## Ru2PtAl3 (space group Cmmm), neutral Al vacancy (14-fold site), 24-atom cell, from the pure elements
vdW-DF2 results
remark: doubtful: it includes the strain energy of another functional's geometry
defect formation energy: 3.15 eV

## TiTaCN (space group R3m), O(C), sublattice concentration 1/7
r2SCAN results
substitution energy: -2.37 eV

## Ti4TaC4 (space group I4/m), H(i)[0], 36-atom simulation cell, with respect to the elemental phases
PBEsol results
defect formation energy: -0.80 eV

## TiMoGe2Si2 (space group F222)
HSE06 results
V/N: 14.4 Å³/atom

## Ag2Ga2Se3Po (space group C2), V(Po)[0], 32-atom simulation cell, with respect to the elemental phases
HSE06 results
defect formation energy: 1.64 eV

## ordered W0.8Mo0.2GeSi (space group P1), As(Ge) (next to 2 Ge, 3 Si and 5 W), sublattice concentration 1/10
PBEsol results
D(E) averaged from about 0.4 eV below to about 0.4 eV above EF: 0.203 states/eV per atom

## ordered LaP0.8As0.2 (space group Immm)
SevenNet-l3i5 (machine-learned potential) results
V/N: 28.0 Å³/atom

## Sr2AuIn3 (space group Cm)
r2SCAN results
D(E) averaged from about 0.4 eV below to about 0.4 eV above EF: 0.437 states/eV per atom